First-principles data

formula & space group & theory & result \\
\hline
Mn2FeAs2 & Ibam & r2SCAN meta-GGA & per-atom electron population of the occupied As(4p) states 4.2; As 4p-band center vs. E_F (occupied states) -3.69 eV \\
MnVI4 & P2/m & r2SCAN+U+rVV10 & mean Bader atomic volume of manganese 13.5 Å3; mean Bader atomic volume of vanadium 13.4 Å3; mean Bader atomic volume of iodine 43.1 Å3 \\
HfNi5P & P4/mmm & r2SCAN meta-GGA & ε_2 at 3 eV excluding the intraband (Drude) term 17; ε_2 at 5 eV excluding the intraband (Drude) term 10 \\
BaPtAl4Ge2 & R-3m & r2SCAN meta-GGA & average interband contribution to Im(ε) in the 800–2500 nm range 14 \\
NaPaCl5 & C2/c & r2SCAN+rVV10 & maximum sphere-projected spin moment 0.92 Bohr magnetons; splitting between spin-up and spin-down bands averaged over the top 1 eV of filled states 0.001 eV; splitting between spin-up and spin-down bands averaged over the bottom 1 eV of empty states 0.007 eV; min E(other magnetic orders) − min E(altermagnetic orders) 0.0 meV per magnetic atom \\
Na5Co3F14 & P21/c & r2SCAN+U & average QTAIM charge of Na 0.91 e; average QTAIM charge of Co 2.00 e; average QTAIM charge of F -0.76 e \\
LaIr4Sn6 & I-42m & r2SCAN meta-GGA & theoretical E_g (with SOC) 0.00 eV \\
Ba2CuBr6 & P21/c & r2SCAN+rVV10 & total magnetic moment per atom 0.11 μB per atom \\
NiGa2Al6 & Immm & r2SCAN meta-GGA & real part ε_1 of the complex permittivity for 633 nm light 28; imaginary permittivity ε″ at 633 nm 22 \\
Zr8FeGa2 & C2/m & r2SCAN meta-GGA & magnetization 0.004 T; spin polarization at the Fermi level 1 % \\
Y12Co6Ag & Im-3 & r2SCAN+SOC & orbital moment per Y atom (M ∥ a) -0.004 Bohr magnetons; orbital moment per Co atom (M ∥ a) 0.042 Bohr magnetons; orbital moment per Ag atom (M ∥ a) -0.011 Bohr magnetons \\
Rb2OsO2Cl4 & I4/mmm & r2SCAN+rVV10 & average QTAIM charge of Rb 0.88 e; average QTAIM charge of Os 2.13 e; average QTAIM charge of O -0.81 e; average QTAIM charge of Cl -0.57 e \\
Nb6MoCo & I4/mmm & r2SCAN meta-GGA & ε_2 at 3 eV excluding the intraband (Drude) term 19; ε_2 at 5 eV excluding the intraband (Drude) term 16 \\
Mg4InSn5 & P4/mmm & r2SCAN meta-GGA & ε_2 at 0.5 eV excluding the intraband (Drude) term 132; ε_2 at 0.75 eV excluding the intraband (Drude) term 55; ε_2 at 1 eV excluding the intraband (Drude) term 43; ε_2 at 1.25 eV excluding the intraband (Drude) term 36; ε_2 at 1.5 eV excluding the intraband (Drude) term 26; ε_2 at 2 eV excluding the intraband (Drude) term 26 \\
Fr2NaTbBr6 & Fm-3m & r2SCAN+rVV10 & CBM effective mass 1.60 m0 \\
C14 Laves phase DyMg2 & P63/mmc & r2SCAN meta-GGA & unscreened plasma frequency 3.25 eV; rms band velocity at the Fermi level 3.39 ×10⁵ m/s; λ × ρ_0 16.6 ×10⁻¹⁶ Ω m²; minimum plasma frequency 3.04 eV; highest plasma frequency ω_p in any direction 3.35 eV; product of bulk resistivity and mean free path (ρ_0λ) along the optimal axis 15.8 ×10⁻¹⁶ Ω m² \\